Simulation summary

GGA-PBEsol predicts that H_i in the W(110)-electrode/amorphous Al2O3/W(110)-electrode stack with 6.2 nm⁻² of excess O (located in the electrode at a distance of 3.8 Å from interface #1, areal concentration 8.8×10¹³ cm⁻²) (remark: one site in one model; not checked against measurements) has a formation energy at the metal gate Fermi level, chemical potential from H2 molecules of 0.59 eV.
r2SCAN meta-GGA gives a nearest-neighbor O_i–N_Si pair in diamond cubic elemental silicon (Fd-3m) (charge -1, C1 symmetry, atom: the defect's N, with 3 Si as neighbours) a highest single-atom vibrational wavenumber with all other atoms frozen of 707 cm-1, an Einstein wavenumber along the intermediate principal axis (all other atoms fixed) of 625 cm-1 and a ν̃_E (softest axis, all other atoms fixed) of 306 cm-1.